## vacuum-separated Hf<sub>0.5</sub>Zr<sub>0.5</sub>O<sub>2</sub> (001) slab containing 6 cation planes and constructed from the tetragonal structure (space group P42/nmc), indexed using lattice parameters 3.6, 3.6 and 5.2 Å, alternating planes of hafnium and zirconium, uptake of 2 HCl per 26 Å² cell on each face
HSE06 on r2SCAN+rVV10 geometries results
remark: not checked against measurements; sensitive to the arrangement of H; the k-mesh can miss a band edge
χ (bulk CBM, two-surface average): 4.03 eV

## a free-standing (110) film of 8 cation layers cut from monoclinic (P21/c) ZrO2, with 3 × (O replaced by NH) on each face per 39 Å² cell
r2SCAN+rVV10 results
remark: not checked against measurements; sensitive to the arrangement of H; the k-mesh can miss a band edge
χ (bulk CBM, two-surface average): 1.28 eV

## freestanding (001)-oriented monoclinic HfO<sub>2</sub> (P21/c) thin film with a thickness of 6 cation layers, double-sided NH<sub>3</sub> adsorption, 2 per side per 26 Å² cell
one-shot HSE06 on r2SCAN+rVV10 orbitals and geometries results
remark: not checked against measurements; sensitive to the arrangement of H; the k-mesh can miss a band edge
χ (bulk CBM, two-surface average): -0.47 eV